| crystal | case | functional | remark | result |
|---|---|---|---|---|
| vertically stacked bilayer of SnSSe over SnSe2 (SnSSe ordered Se-Sn-S from below) at the midway point between AbC AcB and AbC BaC stacking | sites lettered from the bottom, anions in capitals, strained to a common lattice | HSE06-D3(BJ) on r²SCAN+rVV10 geometries | not checked against measurements | ΔV (top vacuum − bottom vacuum) -314.8 mV |
| a bilayer of GaSe-type GaInS2 (S-Ga-In-S from the bottom) in AbbA BccB stacking | sites lettered from the bottom, anions in capitals | r²SCAN+rVV10 | not checked against measurements | ΔV (top vacuum − bottom vacuum) -787.7 mV; sheet density of electrons donated by the lower layer to the upper layer -0.31 ×10¹² cm⁻² |
| an antiparallel bilayer of H-WTe2 on HfS2 in AbC AcA stacking | sites lettered from the bottom, anions in capitals, strained to a common lattice | HSE06-D3(BJ) on r²SCAN+rVV10 geometries | not checked against measurements; rough, as the gap is nearly or fully closed | ΔV (top vacuum − bottom vacuum) 42.6 mV |
| a bilayer of GaSe-type GaInS2 (S-In-Ga-S from the bottom) on GaSe midway between AbbA BccB and AbbA CaaC stacking | sites lettered from the bottom, anions in capitals, strained to a common lattice | HSE06-D3(BJ) on r²SCAN+rVV10 geometries | not checked against measurements | ΔV (top vacuum − bottom vacuum) 368.6 mV |
| bilayer of HfSSe (Se-Hf-S from the bottom) on GaSe midway between AbbA BcA and AbbA CaB stacking | sites lettered from the bottom, anions in capitals, strained to a common lattice | HSE06-D3(BJ) on r²SCAN+rVV10 geometries | not checked against measurements | ΔV (top vacuum − bottom vacuum) 45.7 mV |
| AlSe/ZrS2 bilayer with AlSe in the GaSe structure on top, antiparallel, AbC AccA stacking | sites lettered from the bottom, anions in capitals, strained to a common lattice | HSE06-D3(BJ) on r²SCAN+rVV10 geometries | not checked against measurements | ΔV (top vacuum − bottom vacuum) 31.7 mV |
| bilayer of GaSe-type Ga2SeTe (Se-Ga-Ga-Te from the bottom) on SnSe2 in AbC BccB stacking | sites lettered from the bottom, anions in capitals, strained to a common lattice | optB86b-vdW | not checked against measurements; rough, as the gap is nearly or fully closed | ΔV (top vacuum − bottom vacuum) 518.4 mV; frequency of the shearing vibration between rigid layers 13.4 cm-1; rigid-layer LBM frequency 25.3 cm-1 |
| MgCl2 layer stacked antiparallel on SnS2 in the AbC CbA configuration | sites lettered from the bottom, anions in capitals, strained to a common lattice | HSE06-D3(BJ) on r²SCAN+rVV10 geometries | not checked against measurements | ΔV (top vacuum − bottom vacuum) 31.7 mV |